Calculated properties

RbLiHgF6 (rubidium lithium mercury fluoride) in P312 by WC (remark: without LO-TO splitting) → highest phonon wavenumber at q = 0 (without LO–TO splitting) 431 cm^-1